compound	space group	case	measured	method	remark	result
NiPt	R-3m	spins alternating (11-20) planes	-	PBEsol	doubtful	density of states within about 0.4 eV of the Fermi level 1.822 states/eV per atom
orthorhombic ordered NbW₀.₅Mo₀.₅S₄	Pmm2	+2% biaxial strain in the (010) plane	-	r2SCAN+rVV10	-	density of states within about 0.4 eV of the Fermi level 0.361 states/eV per atom; energy relative to the unstrained cell 12.20 meV/atom; mean in-plane stress, positive in tension 5.205 GPa
tetragonal Ga₅Mo₂	P4/mbm	+3.6% shear strain between [100] and [001]	-	PBE	-	density of states within about 0.4 eV of the Fermi level 0.489 states/eV per atom; energy relative to the unstrained cell 2.183 meV/atom; shear stress 1.326 GPa
monoclinic MoReO₆	P2₁/m	-	-	LDA+U	-	density of states within about 0.4 eV of the Fermi level 0.230 states/eV per atom
CsCl-type AuMn	-	+3% biaxial strain in the (111) plane, other dimensions held	unstrained AuMn (body-centred tetragonal, c/a < 1, P4/mmm): ordered moment 4.2 μB (for Mn)	AM05	-	density of states within about 0.4 eV of the Fermi level 0.587 states/eV per atom; largest spin moment on one atom 4.002 μB
TaNbO4	Pmmm	-	-	rVV10	-	density of states within about 0.4 eV of the Fermi level 0.422 states/eV per atom
trigonal Sn₄Si₄C₅Ge₃	P3m1	at 1.5 GPa	-	r2SCAN+rVV10	-	density of states within about 0.4 eV of the Fermi level 0.136 states/eV per atom
Nb5MoC3N3	P3m1	+1.5% biaxial strain in the (0001) plane	-	r2SCAN	-	density of states within about 0.4 eV of the Fermi level 0.444 states/eV per atom; energy relative to the unstrained cell 9.734 meV/atom; mean in-plane stress, positive in tension 9.527 GPa
tetragonal NiCoLi₂O₄	I4̄m2	-	-	PBE	-	density of states within about 0.4 eV of the Fermi level 0.492 states/eV per atom; spin polarisation near the Fermi level -24.22 %
tetragonal Al₉Nb₃Ti₄	P4/mmm	-1% biaxial strain in the (001) plane	-	PBEsol	-	density of states within about 0.4 eV of the Fermi level 0.629 states/eV per atom; mean in-plane stress, positive in tension -2.332 GPa
cubic Ni₂FeSe₄	Fd3̄m	on the lattice of FeNi2S4	-	LDA	-	density of states within about 0.4 eV of the Fermi level 0.404 states/eV per atom
Fe3N4	Fd-3m	on the lattice of Fe3O4	-	PBEsol	-	density of states within about 0.4 eV of the Fermi level 0.693 states/eV per atom; spin polarisation near the Fermi level -16.93 %; largest spin moment on one atom 2.498 μB
tetragonal Al₂TiBi₃O₉	P4/mmm	at 4 GPa	-	r2SCAN	-	density of states within about 0.4 eV of the Fermi level 0.182 states/eV per atom
MnFe2O4	Fd-3m	-	ordered moment 4.6 μB (spinel, for Mn, 4.2 K, tetrahedral A site, neutron diffraction)	r2SCAN	-	density of states within about 0.4 eV of the Fermi level 1.004 states/eV per atom; spin polarisation near the Fermi level 6.16 %; largest spin moment on one atom 4.143 μB
monoclinic Ga₃Sb₂N	Cc	-	-	r2SCAN	doubtful	density of states within about 0.4 eV of the Fermi level 0.041 states/eV per atom
trigonal TiMo₃S₅Se₃	P3m1	-	-	rVV10	-	density of states within about 0.4 eV of the Fermi level 0.485 states/eV per atom
monoclinic Nb₄Ta₃N₇	C2/m	at 6 GPa	-	LDA	-	density of states within about 0.4 eV of the Fermi level 0.372 states/eV per atom
monoclinic Ni₄CoZr₃Si₄	Pm	-	-	PBEsol	-	density of states within about 0.4 eV of the Fermi level 0.684 states/eV per atom
WMo2VS8	P3m1	+3% uniaxial strain along [11-20]	-	PBE+D3(BJ)	-	density of states within about 0.4 eV of the Fermi level 0.153 states/eV per atom; spin polarisation near the Fermi level -24.98 %; largest spin moment on one atom 0.719 μB; energy relative to the unstrained cell 9.036 meV/atom; uniaxial stress, positive in tension 5.620 GPa
monoclinic LiInS	C2/m	at 4 GPa	-	PBE	-	density of states within about 0.4 eV of the Fermi level 0.136 states/eV per atom
tetragonal TaTiO₄	P4̄2₁m	-2.25% biaxial strain in the (001) plane, other dimensions held	-	AM05	-	density of states within about 0.4 eV of the Fermi level 0.546 states/eV per atom; spin polarisation near the Fermi level 32.58 %; largest spin moment on one atom 0.515 μB; energy relative to the unstrained cell 19.85 meV/atom; mean in-plane stress, positive in tension -12.74 GPa
cubic WP₂	Pa3̄	-	-	PBEsol	-	density of states within about 0.4 eV of the Fermi level 1.292 states/eV per atom
Re3O4	R-3m	at 9 GPa	-	TPSS	-	density of states within about 0.4 eV of the Fermi level 0.432 states/eV per atom
trigonal ordered Ge₀.₇₅Si₁.₂₅C	P3m1	-	-	LDA	-	density of states within about 0.4 eV of the Fermi level 0.227 states/eV per atom